DFT results

[RPBE] Sn (tin) (I41/amd), white-tin-type structure, in shear on (010) along [001], other stresses relaxed (remark: the same calculation in r2SCAN missed its lab check; so low a stress is rough, and there may be a later peak; the functionals may not fail in the same way; the crystal gives way abruptly): ideal shear strength (first peak of the true stress) = 0.72 GPa
[PBEsol] InAs (indium arsenide) (F-43m), under a constant hydrostatic tension of 2 GPa, in shear on (111) along [11-2], other stresses relaxed, stress and strain counted from the hydrostatic state (remark: not checked against measurements): ideal shear strength (first peak of the true stress) = 3.49 GPa, engineering shear strain at the peak stress = 35 %
[RPBE] BeO (beryllium oxide) (P63mc), wurtzite structure, in shear on (10-10) along [-12-10], other stresses relaxed (remark: the same calculation in r2SCAN missed its lab check): ideal shear strength (first peak of the true stress) = 26.5 GPa
[r2SCAN] Al3Sc (scandium trialuminide) (Pm-3m), L12 structure, in shear on (001) along [110], other stresses relaxed (remark: this method missed its lab check; in r2SCAN an instability sets in before the peak): ideal shear strength (first peak of the true stress) = 12.9 GPa, ratio of the ideal strength to the shear modulus = 0.148
[PBEsol] Ni2Al3 (P-3m1), D513 structure, in shear on (11-20) along [0001], other stresses relaxed (remark: the same calculation in r2SCAN missed its lab check; the indices depend on the axes' setting, which may be turned 180° about c from the usual one): ideal shear strength (first peak of the true stress) = 13.3 GPa
[PBEsol] CoAl (cobalt aluminide) (Pm-3m), in shear on (110) along [1-11], other stresses relaxed (remark: the same calculation in r2SCAN missed its lab check): ideal shear strength (first peak of the true stress) = 13.9 GPa
[RPBE] In2O3 (Ia-3), bixbyite-type structure, in shear on (011) along [1-11], other stresses relaxed (remark: the same calculation in r2SCAN missed its lab check; earlier instabilities weren't tested): ideal shear strength (first peak of the true stress) = 9.74 GPa
[r2SCAN] TiB2 (titanium diboride) (P6/mmm), AlB2-type structure, in shear on (0001) along [2-1-10], other stresses relaxed (remark: this method missed its lab check): ideal shear strength (first peak of the true stress) = 46.6 GPa, ratio of the ideal strength to the shear modulus = 0.175
[HSE06 on r2SCAN geometries] BP (boron phosphide) (F-43m), in shear on (111) along [11-2], other stresses relaxed (remark: the same calculation in r2SCAN missed its lab check; another distortion may set in much earlier): ideal shear strength (estimated at r2SCAN's peak strain) = 29.2 GPa
[HSE06 on r2SCAN geometries] Si3N4 (P31c), α-Si3N4-type structure, in shear on (0001) along [11-20], other stresses relaxed (remark: the same calculation in r2SCAN missed its lab check; the indices depend on the axes' setting, which may be turned 180° about c from the usual one): ideal shear strength (estimated at r2SCAN's peak strain) = 47.7 GPa
[RPBE] AlAs (aluminum arsenide) (F-43m), in shear on (110) along [001], other stresses relaxed (remark: the same calculation in r2SCAN missed its lab check; the crystal gives way abruptly): ideal shear strength (first peak of the true stress) = 13.0 GPa
[RPBE] IrAl3 (P63/mmc), Na3As-type structure, in shear on (0001) along [-12-10], other stresses relaxed (remark: the same calculation in r2SCAN missed its lab check; in r2SCAN an instability sets in before the peak): ideal shear strength (first peak of the true stress) = 8.40 GPa
[r2SCAN] MgAl2O4 (magnesium aluminate) (Fd-3m), spinel structure, in shear on (111) along [1-10], other stresses relaxed (remark: this method missed its lab check; in r2SCAN an instability sets in before the peak): ideal shear strength (first peak of the true stress) = 18.8 GPa, ratio of the ideal strength to the shear modulus = 0.241
[PBEsol] HfSi2 (Cmcm), C49 structure, axes c < a < b, in shear on (010) along [001], other stresses relaxed (remark: the same calculation in r2SCAN missed its lab check): ideal shear strength (first peak of the true stress) = 15.2 GPa
[r2SCAN] PtAl2 (Fm-3m), fluorite-type structure, under a constant hydrostatic tension of 2 GPa, in shear on (001) along [110], other stresses relaxed, stress and strain counted from the hydrostatic state (remark: not checked against measurements; in r2SCAN an instability sets in before the peak): ideal shear strength (first peak of the true stress) = 16.8 GPa, engineering shear strain at the peak stress = 42 %
[RPBE] W (tungsten) (Pm-3n), A15 structure, in shear on (001) along [010], other stresses relaxed (remark: the same calculation in r2SCAN missed its lab check): ideal shear strength (first peak of the true stress) = 21.3 GPa